{"formula": "SrAgGe", "sg": "P-6m2", "xc": "DFT (r2SCAN)", "Sr 4d PDOS at EF (states/eV/Sr atom)": 0.28, "Ag 4d PDOS at EF (states/eV/Ag atom)": 0.072, "Ge 4s PDOS at EF (states/eV/Ge atom)": 0.012, "Ge 4p PDOS at EF (states/eV/Ge atom)": 0.66}
{"formula": "Mg2Ir3Si", "sg": "Cmmm, no. 65", "xc": "DFT (r2SCAN)", "Ir 5d PDOS at EF (states/eV/Ir atom)": 0.21, "Si 3p PDOS at EF (states/eV/Si atom)": 0.10}
{"formula": "SrMgPd4Sb2", "sg": "R-3m, no. 166", "xc": "DFT (r2SCAN)", "Sr 4d PDOS at EF (states/eV/Sr atom)": 0.29, "Pd 4d PDOS at EF (states/eV/Pd atom)": 0.30, "Sb 5s PDOS at EF (states/eV/Sb atom)": 0.048, "Sb 5p PDOS at EF (states/eV/Sb atom)": 0.62}
{"formula": "TiV2Ga", "sg": "Cmcm, no. 63", "xc": "DFT (r2SCAN)", "Ti 3d PDOS at EF (states/eV/Ti atom)": 1.38, "V 3d PDOS at EF (states/eV/V atom)": 0.95, "Ga 4s PDOS at EF (states/eV/Ga atom)": 0.013, "Ga 4p PDOS at EF (states/eV/Ga atom)": 0.25}
{"formula": "Y3Rh2Cu", "sg": "P4/mmm, no. 123", "xc": "DFT (r2SCAN)", "Y 4d PDOS at EF (states/eV/Y atom)": 0.58, "Rh 4d PDOS at EF (states/eV/Rh atom)": 0.46, "Cu 3d PDOS at EF (states/eV/Cu atom)": 0.13}
{"formula": "DyAgPb", "sg": "P6_3mc, no. 186", "xc": "DFT (r2SCAN)", "Dy 5d PDOS at EF (states/eV/Dy atom)": 0.24, "Ag 4d PDOS at EF (states/eV/Ag atom)": 0.022, "Pb 6s PDOS at EF (states/eV/Pb atom)": 0.004, "Pb 6p PDOS at EF (states/eV/Pb atom)": 0.077}
{"formula": "BaNiSn2", "sg": "Cmmm, no. 65", "xc": "DFT (r2SCAN)", "Ba 5d PDOS at EF (states/eV/Ba atom)": 0.53, "Ni 3d PDOS at EF (states/eV/Ni atom)": 0.70, "Sn 5s PDOS at EF (states/eV/Sn atom)": 0.065, "Sn 5p PDOS at EF (states/eV/Sn atom)": 0.43}
{"formula": "VFeSi2", "sg": "Immm, no. 71", "xc": "DFT (r2SCAN)", "V 3d PDOS at EF (states/eV/V atom)": 0.87, "Fe 3d PDOS at EF (states/eV/Fe atom)": 0.64, "Si 3p PDOS at EF (states/eV/Si atom)": 0.089}
{"formula": "MnNi2AgN", "sg": "P4/mmm", "xc": "DFT (r2SCAN)", "Mn 3d PDOS at EF (states/eV/Mn atom)": 0.11, "Ni 3d PDOS at EF (states/eV/Ni atom)": 0.57, "Ag 4d PDOS at EF (states/eV/Ag atom)": 0.024, "N 2p PDOS at EF (states/eV/N atom)": 0.14}
{"formula": "Ba2Cu2CoAmO7", "sg": "Pmm2, no. 25", "xc": "r2SCAN+U", "Ba 5d PDOS at EF (states/eV/Ba atom)": 0.005, "Cu 3d PDOS at EF (states/eV/Cu atom)": 0.087, "Co 3d PDOS at EF (states/eV/Co atom)": 0.033, "Am 6d PDOS at EF (states/eV/Am atom)": 0.008, "Am 5f PDOS at EF (states/eV/Am atom)": 0.97, "O 2p PDOS at EF (states/eV/O atom)": 0.046}
{"formula": "Ni2GaGe3", "sg": "C222_1, no. 20", "xc": "DFT (r2SCAN)", "Ni 3d PDOS at EF (states/eV/Ni atom)": 0.27, "Ga 4s PDOS at EF (states/eV/Ga atom)": 0.067, "Ga 4p PDOS at EF (states/eV/Ga atom)": 0.11, "Ge 4s PDOS at EF (states/eV/Ge atom)": 0.055, "Ge 4p PDOS at EF (states/eV/Ge atom)": 0.14}
{"formula": "La3Mg2Pt3", "sg": "P6_3/mcm, no. 193", "xc": "DFT (r2SCAN)", "La 5d PDOS at EF (states/eV/La atom)": 1.04, "La 4f PDOS at EF (states/eV/La atom)": 0.11, "Pt 5d PDOS at EF (states/eV/Pt atom)": 0.13}
{"formula": "La2Rh4Bi3Sb", "sg": "P-4m2, no. 115", "xc": "DFT (r2SCAN)", "La 5d PDOS at EF (states/eV/La atom)": 0.66, "La 4f PDOS at EF (states/eV/La atom)": 0.11, "Rh 4d PDOS at EF (states/eV/Rh atom)": 0.58, "Bi 6s PDOS at EF (states/eV/Bi atom)": 0.039, "Bi 6p PDOS at EF (states/eV/Bi atom)": 0.34, "Sb 5s PDOS at EF (states/eV/Sb atom)": 0.053}
{"formula": "Hf3Mn2Ni", "sg": "P4/mmm", "xc": "DFT (r2SCAN)", "Hf 5d PDOS at EF (states/eV/Hf atom)": 0.20, "Mn 3d PDOS at EF (states/eV/Mn atom)": 0.83, "Ni 3d PDOS at EF (states/eV/Ni atom)": 0.18}
{"formula": "MnPdZn2", "sg": "I4/mmm, no. 139", "xc": "DFT (r2SCAN)", "Mn 3d PDOS at EF (states/eV/Mn atom)": 0.38, "Pd 4d PDOS at EF (states/eV/Pd atom)": 0.14, "Zn 3d PDOS at EF (states/eV/Zn atom)": 0.007}
{"formula": "MgIrCuAl", "sg": "F-43m, no. 216", "xc": "DFT (r2SCAN)", "Ir 5d PDOS at EF (states/eV/Ir atom)": 0.48, "Cu 3d PDOS at EF (states/eV/Cu atom)": 0.099, "Al 3p PDOS at EF (states/eV/Al atom)": 0.38}
{"formula": "SrCoNiSi2", "sg": "I-4m2, no. 119", "xc": "DFT (r2SCAN)", "Sr 4d PDOS at EF (states/eV/Sr atom)": 0.32, "Co 3d PDOS at EF (states/eV/Co atom)": 0.52, "Ni 3d PDOS at EF (states/eV/Ni atom)": 0.31, "Si 3p PDOS at EF (states/eV/Si atom)": 0.30}
{"formula": "Sc4Mg3Ru", "sg": "P4/mmm, no. 123", "xc": "DFT (r2SCAN)", "Sc 3d PDOS at EF (states/eV/Sc atom)": 0.77, "Ru 4d PDOS at EF (states/eV/Ru atom)": 0.11}
{"formula": "YCuSi", "sg": "P6_3/mmc, no. 194", "xc": "DFT (r2SCAN)", "Y 4d PDOS at EF (states/eV/Y atom)": 0.81, "Cu 3d PDOS at EF (states/eV/Cu atom)": 0.069, "Si 3p PDOS at EF (states/eV/Si atom)": 0.16}
{"formula": "Ba2Ni2Si", "sg": "R-3m", "xc": "r2SCAN+rVV10", "Ba 5d PDOS at EF (states/eV/Ba atom)": 0.63, "Ni 3d PDOS at EF (states/eV/Ni atom)": 0.41, "Si 3p PDOS at EF (states/eV/Si atom)": 0.30}
{"formula": "LaAg2In", "sg": "P6_3/mmc, no. 194", "xc": "DFT (r2SCAN)", "La 5d PDOS at EF (states/eV/La atom)": 1.38, "La 4f PDOS at EF (states/eV/La atom)": 0.11, "Ag 4d PDOS at EF (states/eV/Ag atom)": 0.065, "In 5s PDOS at EF (states/eV/In atom)": 0.028, "In 5p PDOS at EF (states/eV/In atom)": 0.74}
{"formula": "Y3Ag", "sg": "Pnma, no. 62", "xc": "DFT (r2SCAN)", "Y 4d PDOS at EF (states/eV/Y atom)": 0.65, "Ag 4d PDOS at EF (states/eV/Ag atom)": 0.039}
{"formula": "La6Os2PtBr3", "sg": "C2/m, no. 12", "xc": "r2SCAN+rVV10", "La 5d PDOS at EF (states/eV/La atom)": 0.50, "La 4f PDOS at EF (states/eV/La atom)": 0.040, "Os 5d PDOS at EF (states/eV/Os atom)": 0.080, "Pt 5d PDOS at EF (states/eV/Pt atom)": 0.036, "Br 4p PDOS at EF (states/eV/Br atom)": 0.036}
{"formula": "LaAu10Zn2", "sg": "Fmmm, no. 69", "xc": "DFT (r2SCAN)", "La 5d PDOS at EF (states/eV/La atom)": 0.51, "La 4f PDOS at EF (states/eV/La atom)": 0.10, "Au 5d PDOS at EF (states/eV/Au atom)": 0.068, "Zn 3d PDOS at EF (states/eV/Zn atom)": 0.008}
{"formula": "Sc5Bi2As", "sg": "Pnma, no. 62", "xc": "DFT (r2SCAN)", "Sc 3d PDOS at EF (states/eV/Sc atom)": 1.01, "Bi 6s PDOS at EF (states/eV/Bi atom)": 0.004, "Bi 6p PDOS at EF (states/eV/Bi atom)": 0.062, "As 4s PDOS at EF (states/eV/As atom)": 0.005, "As 4p PDOS at EF (states/eV/As atom)": 0.052}
{"formula": "RbHg2", "sg": "Imma", "xc": "DFT (r2SCAN)", "Hg 5d PDOS at EF (states/eV/Hg atom)": 0.005}
{"formula": "Y4NiGa", "sg": "P2_1/m, no. 11", "xc": "DFT (r2SCAN)", "Y 4d PDOS at EF (states/eV/Y atom)": 0.78, "Ni 3d PDOS at EF (states/eV/Ni atom)": 0.35, "Ga 4s PDOS at EF (states/eV/Ga atom)": 0.025, "Ga 4p PDOS at EF (states/eV/Ga atom)": 0.59}
{"formula": "Ti2CuH2", "sg": "I4/mmm, no. 139", "xc": "DFT (r2SCAN)", "Ti 3d PDOS at EF (states/eV/Ti atom)": 1.05, "Cu 3d PDOS at EF (states/eV/Cu atom)": 0.11, "H 1s PDOS at EF (states/eV/H atom)": 0.008}
{"formula": "Pd3AuSn", "sg": "Cmcm, no. 63", "xc": "DFT (r2SCAN)", "Pd 4d PDOS at EF (states/eV/Pd atom)": 0.30, "Au 5d PDOS at EF (states/eV/Au atom)": 0.098, "Sn 5s PDOS at EF (states/eV/Sn atom)": 0.088, "Sn 5p PDOS at EF (states/eV/Sn atom)": 0.38}
{"formula": "TiNb3Mn8", "sg": "Cm", "xc": "DFT (r2SCAN)", "Ti 3d PDOS at EF (states/eV/Ti atom)": 0.72, "Nb 4d PDOS at EF (states/eV/Nb atom)": 0.76, "Mn 3d PDOS at EF (states/eV/Mn atom)": 0.51}
{"formula": "Y2Ag3In", "sg": "Fmmm, no. 69", "xc": "DFT (r2SCAN)", "Y 4d PDOS at EF (states/eV/Y atom)": 0.93, "Ag 4d PDOS at EF (states/eV/Ag atom)": 0.050, "In 5s PDOS at EF (states/eV/In atom)": 0.038, "In 5p PDOS at EF (states/eV/In atom)": 0.72}
{"formula": "HfGa4Al", "sg": "P2_1/m, no. 11", "xc": "DFT (r2SCAN)", "Hf 5d PDOS at EF (states/eV/Hf atom)": 0.56, "Ga 4s PDOS at EF (states/eV/Ga atom)": 0.063, "Ga 4p PDOS at EF (states/eV/Ga atom)": 0.18, "Al 3p PDOS at EF (states/eV/Al atom)": 0.14}